Simulation summary

r²SCAN+rVV10 predicts that tetragonal Gd2O2ICl in P4mm, no. 99 has a nearest neighbours (Gd–O) of 2.26 Å, a nearest neighbours (Gd–Cl) of 3.07 Å and a nearest neighbours (Gd–I) of 3.36 Å. r²SCAN+rVV10 predicts that monoclinic CeBr4 (cerium bromide) in P2/c, no. 13 has an electron density of states mass of 43 m_e, an effective density of conduction states at 300 K of 7.1e+21 per cm³, a distance to the next conduction band of 0.00 eV, a hole mass of 2.5 m_e, a hole density of states mass of 5.7 m_e and an effective density of valence states at 300 K of 3.4e+20 per cm³. r²SCAN+rVV10 predicts that monoclinic LiBaPuS3 (lithium barium plutonium sulfide) in P21/m, no. 11 has a magnetisation of 0.38 T. DFT (r2SCAN) predicts that rhombohedral Ti8C4ON3 in R-3m, no. 166 has a reflectance (450 nm) of 33 %, a reflectance (550 nm) of 29 %, a reflectance (633 nm) of 32 % and a reflectance (650 nm) of 35 %. hybrid DFT (HSE06) predicts that triclinic CuMg2WO6 (copper magnesium tungsten oxide) in P1, no. 1 has a calculated least direct gap of 3.12 eV and a calculated band gap with spin-orbit coupling of 3.08 eV. DFT (r2SCAN) predicts that rhombohedral intermetallic Zr3Pt4 in R-3, no. 148 has a states at the Fermi level per eV per atom of its element (Zr 4d) of 0.63 and a states at the Fermi level per eV per atom of its element (Pt 5d) of 0.16. r²SCAN+rVV10 predicts that monoclinic Rb3AcNp2Te6 (rubidium actinium neptunium telluride) in C2/m, no. 12 has an electron mass (along b) of 0.38 m_e, an electron mass (at 3° from the normal to the bc plane) of 0.61 m_e and an electron mass (at 3° from c) of 0.83 m_e. DFT (r2SCAN) predicts that tetragonal Zr2V2GeSi in P4mm, no. 99 has a resistivity times mean free path along worst axis of 44.6 ×10⁻¹⁶ Ω m².